Simulation summary

Compound & Space group & Theory & Remark & Result & observed \\
\hline
Cs$_{3}$V$_{7}$O$_{16}$ & P-1, triclinic & r²SCAN+U & the magnetic order is undecided & highest magnetic moment on any atom 0.72 μ_B; J$_{s}$ 0.14 T & - \\
Ta$_{2}$MnSi$_{6}$ & C222, orthorhombic & PBE & - & highest magnetic moment on any atom 0.98 μ_B; J$_{s}$ 0.08 T; spin polarization ratio at the Fermi energy (absolute value) 60 %; energy by which FM order is favored over the best competing order 22 meV per magnetic atom & - \\
Nd$_{3}$Tm$_{3}$AuBi$_{2}$ & P-62m, hexagonal & r2SCAN & 4f moments left out & highest magnetic moment on any atom 0.40 μ_B; J$_{s}$ 0.22 T; spin polarization ratio at the Fermi energy (absolute value) 38 %; energy by which FM order is favored over the best competing order 30 meV per magnetic atom & - \\
Pb$_{2}$FeOsO$_{6}$ & I4mm, tetragonal & PBE & - & highest magnetic moment on any atom 3.36 μ_B; J$_{s}$ 0.17 T; energy by which FM order is favored over the best competing order 18 meV per magnetic atom & - \\
Co$_{2}$O(PO$_{4}$) & I4$_{1}$/amd, tetragonal & r2SCAN & - & highest magnetic moment on any atom 2.68 μ_B; J$_{s}$ 0.00 T; spin polarization ratio at the Fermi energy (absolute value) 0.0 %; energy by which FM order is favored over the best competing order -122 meV per magnetic atom & - \\
Prussian blue analogue CsMnCr(CN)$_{6}$ & - & r2SCAN & - & highest magnetic moment on any atom 4.20 μ_B; J$_{s}$ 0.07 T; energy by which FM order is favored over the best competing order -42 meV per magnetic atom & - \\
Li$_{5}$Cr$_{2}$H$_{13}$ & C2/m, monoclinic & PBEsol & - & highest magnetic moment on any atom 0.75 μ_B; J$_{s}$ 0.00 T; energy by which FM order is favored over the best competing order -9 meV per magnetic atom & - \\
CuCr2Se3Br & Ima2 & r2SCAN & - & highest magnetic moment on any atom 2.98 μ_B; J$_{s}$ 0.48 T; energy by which FM order is favored over the best competing order 12 meV per magnetic atom & CuCr2Se3Br (phase not stated): saturation moment per atom 0.749 μB (4 K, at 10 kOe) \\
Gd$_{2}$PuO$_{6}$ & Immm, orthorhombic & r2SCAN & - & highest magnetic moment on any atom 6.85 μ_B; J$_{s}$ 1.61 T; energy by which FM order is favored over the best competing order 2 meV per magnetic atom & - \\
TbMnWO6 & P21 & r²SCAN+U & 4f moments left out & highest magnetic moment on any atom 3.33 μ_B; J$_{s}$ 0.00 T; energy by which FM order is favored over the best competing order -3 meV per magnetic atom & - \\